monoclinic Sr4Ru4O11 in Pm, monoclinic by r2SCAN meta-GGA -> total magnetic moment per atom 0.42 Bohr magnetons per atom
rhombohedral AgCoF3 in R-3c, rhombohedral by r2SCAN+U -> total magnetic moment per atom 0.00 Bohr magnetons per atom